Within optB88-vdW, a neutral selenium vacancy (VSe) (site 1 of 5) in a sheet of Hf2TaSSe5 (27-atom supercell, referenced to the pure elements) (remark: doubtful: it includes the strain energy of another functional's geometry) is found to have a ΔEf of 3.23 eV. Within rVV10, a neutral selenium vacancy (VSe) (site 2 of 8) in ZrSn4S2Se8 in P1 (30-atom supercell, referenced to the pure elements) is found to have a ΔEf of 0.64 eV.